HSE06 run on TiMo₅Pt₂ in P4̄m2 finished: calculated energy gap = 0.00 eV